Relaxed structures from a DFT study of MeOH adsorbed on diamond(111), with one H on each top C atom

They can include metastable forms and reference structures, such as a clean host or a free molecule. Learned potentials proposed many of the starting structures, and made any amorphous part.

A slab (C97H36O), relaxed in r2SCAN+rVV10 with the first 48 atoms held:
134
Lattice="10.0616 0 0 -5.0308 8.7136 0 0 0 24" pbc="T T F"
H 1.258 0.726 5
H 3.773 0.726 5
H 6.288 0.726 5
H 8.804 0.726 5
H 0 2.905 5
H 2.515 2.905 5
H 5.031 2.905 5
H 7.546 2.905 5
H -1.258 5.083 5
H 1.258 5.083 5
H 3.773 5.083 5
H 6.288 5.083 5
H -2.515 7.261 5
H 0 7.261 5
H 2.515 7.261 5
H 5.031 7.261 5
C 1.258 0.726 6.101
C 3.773 0.726 6.101
C 6.288 0.726 6.101
C 8.804 0.726 6.101
C 0 2.905 6.101
C 2.515 2.905 6.101
C 5.031 2.905 6.101
C 7.546 2.905 6.101
C -1.258 5.083 6.101
C 1.258 5.083 6.101
C 3.773 5.083 6.101
C 6.288 5.083 6.101
C -2.515 7.261 6.101
C 0 7.261 6.101
C 2.515 7.261 6.101
C 5.031 7.261 6.101
C 0 0 6.615
C 2.515 0 6.615
C 5.031 0 6.615
C 7.546 0 6.615
C -1.258 2.178 6.615
C 1.258 2.178 6.615
C 3.773 2.178 6.615
C 6.288 2.178 6.615
C -2.515 4.357 6.615
C 0 4.357 6.615
C 2.515 4.357 6.615
C 5.031 4.357 6.615
C -3.773 6.535 6.615
C -1.258 6.535 6.615
C 1.258 6.535 6.615
C 3.773 6.535 6.615
C 0 0 8.155
C 2.515 0 8.155
C 5.031 0 8.155
C 7.546 0 8.155
C -1.258 2.178 8.155
C 1.258 2.178 8.155
C 3.773 2.178 8.155
C 6.288 2.178 8.155
C -2.515 4.357 8.155
C 0 4.357 8.155
C 2.515 4.357 8.155
C 5.031 4.357 8.155
C -3.773 6.535 8.155
C -1.258 6.535 8.155
C 1.258 6.535 8.155
C 3.773 6.535 8.155
C 0 1.452 8.668
C 2.515 1.452 8.668
C 5.031 1.452 8.668
C 7.546 1.452 8.668
C -1.258 3.631 8.667
C 1.258 3.631 8.668
C 3.773 3.631 8.668
C 6.288 3.631 8.668
C -2.515 5.809 8.668
C 0 5.809 8.668
C 2.515 5.809 8.668
C 5.031 5.809 8.668
C -3.773 7.987 8.668
C -1.258 7.987 8.668
C 1.258 7.987 8.668
C 3.773 7.987 8.668
C 0 1.453 10.215
C 2.515 1.453 10.215
C 5.031 1.452 10.216
C 7.546 1.452 10.215
C -1.257 3.631 10.214
C 1.258 3.631 10.214
C 3.772 3.631 10.215
C 6.288 3.631 10.216
C -2.516 5.809 10.216
C 0.001 5.809 10.215
C 2.515 5.809 10.215
C 5.03 5.809 10.216
C -3.773 7.987 10.215
C -1.258 7.987 10.215
C 1.258 7.987 10.215
C 3.773 7.987 10.215
C 1.258 0.726 10.701
C 3.773 0.726 10.702
C 6.288 0.726 10.702
C 8.804 0.726 10.701
C 0 2.905 10.701
C 2.515 2.905 10.704
C 5.03 2.905 10.702
C 7.546 2.905 10.701
C -1.257 5.083 10.701
C 1.258 5.083 10.703
C 3.772 5.083 10.703
C 6.288 5.083 10.702
C -2.515 7.261 10.702
C 0 7.261 10.702
C 2.515 7.261 10.702
C 5.031 7.261 10.702
H 1.258 0.726 11.805
H 3.772 0.727 11.807
H 6.288 0.726 11.807
H 8.804 0.726 11.807
H 0.004 2.91 11.804
H 2.511 2.911 11.806
H 5.029 2.905 11.807
H 7.547 2.905 11.807
H -1.256 5.082 11.807
H 1.262 5.076 11.806
H 3.769 5.081 11.807
H 6.288 5.083 11.807
H -2.516 7.262 11.807
H 0.001 7.261 11.807
H 2.515 7.259 11.807
H 5.031 7.261 11.807
H 0.28 1.809 13.966
O 1.256 3.659 14.095
H 2.032 1.794 14.217
H 0.431 4.116 14.277
C 1.108 2.302 14.489
H 0.959 2.202 15.57

A slab (C97H36O), relaxed in r2SCAN+rVV10 with the first 48 atoms held:
134
Lattice="10.0616 0 0 -5.0308 8.7136 0 0 0 24" pbc="T T F"
H 1.258 0.726 5
H 3.773 0.726 5
H 6.288 0.726 5
H 8.804 0.726 5
H 0 2.905 5
H 2.515 2.905 5
H 5.031 2.905 5
H 7.546 2.905 5
H -1.258 5.083 5
H 1.258 5.083 5
H 3.773 5.083 5
H 6.288 5.083 5
H -2.515 7.261 5
H 0 7.261 5
H 2.515 7.261 5
H 5.031 7.261 5
C 1.258 0.726 6.101
C 3.773 0.726 6.101
C 6.288 0.726 6.101
C 8.804 0.726 6.101
C 0 2.905 6.101
C 2.515 2.905 6.101
C 5.031 2.905 6.101
C 7.546 2.905 6.101
C -1.258 5.083 6.101
C 1.258 5.083 6.101
C 3.773 5.083 6.101
C 6.288 5.083 6.101
C -2.515 7.261 6.101
C 0 7.261 6.101
C 2.515 7.261 6.101
C 5.031 7.261 6.101
C 0 0 6.615
C 2.515 0 6.615
C 5.031 0 6.615
C 7.546 0 6.615
C -1.258 2.178 6.615
C 1.258 2.178 6.615
C 3.773 2.178 6.615
C 6.288 2.178 6.615
C -2.515 4.357 6.615
C 0 4.357 6.615
C 2.515 4.357 6.615
C 5.031 4.357 6.615
C -3.773 6.535 6.615
C -1.258 6.535 6.615
C 1.258 6.535 6.615
C 3.773 6.535 6.615
C 0 0 8.155
C 2.515 0 8.155
C 5.031 0 8.155
C 7.546 0 8.155
C -1.258 2.178 8.155
C 1.258 2.178 8.155
C 3.773 2.178 8.155
C 6.288 2.178 8.155
C -2.515 4.357 8.155
C 0 4.357 8.155
C 2.515 4.357 8.155
C 5.031 4.357 8.155
C -3.773 6.535 8.155
C -1.258 6.535 8.155
C 1.258 6.535 8.155
C 3.773 6.535 8.155
C 0 1.452 8.668
C 2.515 1.452 8.668
C 5.031 1.452 8.668
C 7.546 1.452 8.668
C -1.258 3.63 8.667
C 1.258 3.631 8.668
C 3.773 3.631 8.668
C 6.288 3.631 8.667
C -2.515 5.809 8.667
C 0 5.809 8.668
C 2.515 5.809 8.668
C 5.031 5.809 8.667
C -3.773 7.987 8.667
C -1.258 7.987 8.667
C 1.257 7.987 8.668
C 3.773 7.987 8.668
C 0 1.452 10.216
C 2.516 1.452 10.215
C 5.03 1.452 10.215
C 7.546 1.452 10.215
C -1.258 3.631 10.214
C 1.258 3.631 10.215
C 3.773 3.63 10.215
C 6.288 3.63 10.215
C -2.515 5.809 10.214
C 0 5.81 10.215
C 2.515 5.809 10.216
C 5.031 5.809 10.215
C -3.772 7.987 10.214
C -1.258 7.988 10.214
C 1.257 7.987 10.215
C 3.773 7.987 10.215
C 1.258 0.726 10.701
C 3.773 0.726 10.704
C 6.288 0.726 10.703
C 8.804 0.726 10.702
C 0 2.905 10.702
C 2.515 2.904 10.702
C 5.031 2.904 10.702
C 7.546 2.904 10.702
C -1.258 5.083 10.701
C 1.257 5.083 10.702
C 3.773 5.083 10.702
C 6.289 5.083 10.701
C -2.515 7.262 10.701
C -0.001 7.262 10.703
C 2.515 7.261 10.702
C 5.031 7.261 10.701
H 1.261 0.724 11.806
H 3.774 0.718 11.806
H 6.286 0.725 11.807
H 8.803 0.726 11.807
H -0.001 2.905 11.807
H 2.516 2.904 11.806
H 5.031 2.903 11.806
H 7.546 2.905 11.806
H -1.257 5.082 11.805
H 1.256 5.084 11.807
H 3.773 5.083 11.807
H 6.289 5.083 11.806
H -2.509 7.268 11.804
H -0.005 7.267 11.807
H 2.515 7.262 11.807
H 5.032 7.261 11.806
H -2.387 6.086 13.965
H -0.631 6.16 14.168
O -1.514 7.981 14.166
H -2.346 8.386 14.425
C -1.574 6.598 14.492
H -1.685 6.435 15.569

A slab (C97H36O), relaxed in r2SCAN+rVV10 with the first 48 atoms held:
134
Lattice="10.0616 0 0 -5.0308 8.7136 0 0 0 24" pbc="T T F"
H 1.258 0.726 5
H 3.773 0.726 5
H 6.288 0.726 5
H 8.804 0.726 5
H 0 2.905 5
H 2.515 2.905 5
H 5.031 2.905 5
H 7.546 2.905 5
H -1.258 5.083 5
H 1.258 5.083 5
H 3.773 5.083 5
H 6.288 5.083 5
H -2.515 7.261 5
H 0 7.261 5
H 2.515 7.261 5
H 5.031 7.261 5
C 1.258 0.726 6.101
C 3.773 0.726 6.101
C 6.288 0.726 6.101
C 8.804 0.726 6.101
C 0 2.905 6.101
C 2.515 2.905 6.101
C 5.031 2.905 6.101
C 7.546 2.905 6.101
C -1.258 5.083 6.101
C 1.258 5.083 6.101
C 3.773 5.083 6.101
C 6.288 5.083 6.101
C -2.515 7.261 6.101
C 0 7.261 6.101
C 2.515 7.261 6.101
C 5.031 7.261 6.101
C 0 0 6.615
C 2.515 0 6.615
C 5.031 0 6.615
C 7.546 0 6.615
C -1.258 2.178 6.615
C 1.258 2.178 6.615
C 3.773 2.178 6.615
C 6.288 2.178 6.615
C -2.515 4.357 6.615
C 0 4.357 6.615
C 2.515 4.357 6.615
C 5.031 4.357 6.615
C -3.773 6.535 6.615
C -1.258 6.535 6.615
C 1.258 6.535 6.615
C 3.773 6.535 6.615
C 0 0 8.155
C 2.515 0 8.155
C 5.031 0 8.155
C 7.546 0 8.155
C -1.258 2.178 8.155
C 1.258 2.178 8.155
C 3.773 2.178 8.155
C 6.288 2.178 8.155
C -2.515 4.357 8.155
C 0 4.357 8.155
C 2.515 4.357 8.155
C 5.031 4.357 8.155
C -3.773 6.535 8.155
C -1.258 6.535 8.155
C 1.258 6.535 8.155
C 3.773 6.535 8.155
C 0 1.452 8.668
C 2.515 1.452 8.668
C 5.031 1.452 8.668
C 7.546 1.452 8.667
C -1.258 3.631 8.668
C 1.258 3.631 8.668
C 3.773 3.631 8.668
C 6.288 3.631 8.668
C -2.515 5.809 8.668
C 0 5.809 8.667
C 2.515 5.809 8.668
C 5.031 5.809 8.668
C -3.773 7.987 8.668
C -1.258 7.987 8.667
C 1.258 7.987 8.668
C 3.773 7.987 8.668
C 0 1.452 10.216
C 2.515 1.452 10.216
C 5.031 1.452 10.215
C 7.546 1.452 10.215
C -1.258 3.631 10.216
C 1.258 3.631 10.215
C 3.773 3.631 10.216
C 6.288 3.631 10.215
C -2.515 5.809 10.216
C 0.001 5.809 10.214
C 2.515 5.809 10.214
C 5.03 5.809 10.216
C -3.773 7.987 10.216
C -1.257 7.987 10.215
C 1.258 7.987 10.215
C 3.772 7.987 10.215
C 1.258 0.726 10.702
C 3.773 0.726 10.701
C 6.288 0.726 10.701
C 8.804 0.726 10.702
C 0 2.905 10.702
C 2.515 2.905 10.702
C 5.03 2.905 10.702
C 7.546 2.904 10.702
C -1.257 5.083 10.701
C 1.258 5.083 10.704
C 3.772 5.083 10.703
C 6.288 5.083 10.702
C -2.515 7.261 10.701
C 0 7.261 10.702
C 2.515 7.261 10.704
C 5.03 7.261 10.702
H 1.258 0.726 11.807
H 3.773 0.726 11.806
H 6.29 0.727 11.805
H 8.803 0.726 11.807
H 0.001 2.905 11.807
H 2.515 2.906 11.807
H 5.03 2.905 11.807
H 7.546 2.904 11.807
H -1.255 5.084 11.806
H 1.261 5.09 11.806
H 3.769 5.085 11.807
H 6.288 5.083 11.807
H -2.515 7.262 11.807
H 0.003 7.255 11.804
H 2.512 7.255 11.806
H 5.029 7.261 11.807
H 0.268 8.377 13.952
O 1.151 6.487 14.141
H 2.019 8.314 14.2
H 0.306 6.078 14.344
C 1.071 7.862 14.49
H 0.93 8.004 15.566

A slab (C97H36O), relaxed in r2SCAN+rVV10 with the first 48 atoms held:
134
Lattice="10.0616 0 0 -5.0308 8.7136 0 0 0 24" pbc="T T F"
H 1.258 0.726 5
H 3.773 0.726 5
H 6.288 0.726 5
H 8.804 0.726 5
H 0 2.905 5
H 2.515 2.905 5
H 5.031 2.905 5
H 7.546 2.905 5
H -1.258 5.083 5
H 1.258 5.083 5
H 3.773 5.083 5
H 6.288 5.083 5
H -2.515 7.261 5
H 0 7.261 5
H 2.515 7.261 5
H 5.031 7.261 5
C 1.258 0.726 6.101
C 3.773 0.726 6.101
C 6.288 0.726 6.101
C 8.804 0.726 6.101
C 0 2.905 6.101
C 2.515 2.905 6.101
C 5.031 2.905 6.101
C 7.546 2.905 6.101
C -1.258 5.083 6.101
C 1.258 5.083 6.101
C 3.773 5.083 6.101
C 6.288 5.083 6.101
C -2.515 7.261 6.101
C 0 7.261 6.101
C 2.515 7.261 6.101
C 5.031 7.261 6.101
C 0 0 6.615
C 2.515 0 6.615
C 5.031 0 6.615
C 7.546 0 6.615
C -1.258 2.178 6.615
C 1.258 2.178 6.615
C 3.773 2.178 6.615
C 6.288 2.178 6.615
C -2.515 4.357 6.615
C 0 4.357 6.615
C 2.515 4.357 6.615
C 5.031 4.357 6.615
C -3.773 6.535 6.615
C -1.258 6.535 6.615
C 1.258 6.535 6.615
C 3.773 6.535 6.615
C 0 0 8.155
C 2.515 0 8.155
C 5.031 0 8.155
C 7.546 0 8.155
C -1.258 2.178 8.155
C 1.258 2.178 8.155
C 3.773 2.178 8.155
C 6.288 2.178 8.155
C -2.515 4.357 8.155
C 0 4.357 8.155
C 2.515 4.357 8.155
C 5.031 4.357 8.155
C -3.773 6.535 8.156
C -1.258 6.535 8.155
C 1.258 6.535 8.155
C 3.773 6.535 8.155
C 0 1.452 8.668
C 2.515 1.452 8.668
C 5.031 1.452 8.668
C 7.546 1.452 8.668
C -1.258 3.631 8.668
C 1.258 3.631 8.668
C 3.773 3.631 8.668
C 6.288 3.631 8.668
C -2.515 5.809 8.668
C 0 5.809 8.668
C 2.515 5.809 8.668
C 5.031 5.809 8.668
C -3.773 7.987 8.668
C -1.258 7.987 8.668
C 1.257 7.987 8.668
C 3.773 7.988 8.667
C 0 1.452 10.216
C 2.516 1.452 10.216
C 5.031 1.452 10.215
C 7.545 1.452 10.215
C -1.258 3.631 10.216
C 1.258 3.631 10.215
C 3.773 3.63 10.215
C 6.288 3.631 10.215
C -2.515 5.809 10.216
C 0 5.81 10.215
C 2.515 5.809 10.215
C 5.031 5.809 10.215
C -3.773 7.987 10.216
C -1.257 7.987 10.216
C 1.257 7.988 10.214
C 3.773 7.987 10.214
C 1.258 0.726 10.702
C 3.774 0.726 10.703
C 6.288 0.726 10.703
C 8.803 0.726 10.701
C 0 2.905 10.702
C 2.515 2.905 10.702
C 5.031 2.904 10.702
C 7.546 2.904 10.702
C -1.257 5.083 10.702
C 1.257 5.083 10.701
C 3.773 5.083 10.701
C 6.289 5.083 10.702
C -2.515 7.261 10.703
C 0 7.261 10.705
C 2.515 7.262 10.701
C 5.03 7.261 10.701
H 1.258 0.726 11.807
H 3.776 0.724 11.807
H 6.283 0.72 11.806
H 8.804 0.726 11.807
H 0 2.905 11.807
H 2.515 2.905 11.807
H 5.031 2.903 11.807
H 7.545 2.904 11.807
H -1.257 5.084 11.807
H 1.256 5.083 11.805
H 3.773 5.082 11.806
H 6.288 5.083 11.807
H -2.514 7.262 11.807
H 0.006 7.267 11.807
H 2.51 7.265 11.803
H 5.03 7.261 11.807
H 2.308 6.112 13.874
H 2.214 8.428 14.045
O 1.37 7.972 14.095
H 0.65 6.124 14.495
C 1.608 6.641 14.53
H 1.986 6.607 15.557
